{"formula": "cubic TiV2Au", "sg": "F-43m", "xc": "DFT-PBEsol", "computed band gap E_g [eV]": 0.00}
{"formula": "hexagonal Co3Si", "sg": "P63/mmc", "case": "under biaxial strain of +1% in the (10-10) plane", "xc": "HISS", "computed band gap E_g [eV]": 0.00, "experiment": "unstrained Co3Si (phase not stated): band gap 0 eV (metallic, no gap)"}
{"formula": "monoclinic K2CdBr2Cl2", "sg": "C2/m", "case": "under biaxial strain of -2.25% in the (001) plane", "xc": "hybrid DFT (HSE06)", "computed band gap E_g [eV]": 4.55}
{"formula": "tetragonal BaO2", "sg": "I4/mmm", "case": "uniaxial [100] strain of -2%", "xc": "hybrid DFT (HSE06)", "computed band gap E_g [eV]": 3.90}
{"formula": "trigonal Ti5NbC3", "sg": "P31m", "xc": "SG4", "computed band gap E_g [eV]": 0.00}
{"formula": "tetragonal MnAg2AuS4", "sg": "I-42m", "case": "under biaxial strain of +0.5% in the (001) plane", "xc": "DFT-PBEsol", "computed band gap E_g [eV]": 0.00}
{"formula": "rhombohedral Mg2Sc2Rh3", "sg": "R-3m", "xc": "rSCAN", "computed band gap E_g [eV]": 0.00}
{"formula": "rock-salt CaO", "sg": "Fm-3m", "case": "-2% biaxial strain in the (110) plane", "xc": "hybrid DFT (HSE06)", "computed band gap E_g [eV]": 5.16, "experiment": "unstrained CaO (rocksalt, Fm-3m): band gap 6.9 eV"}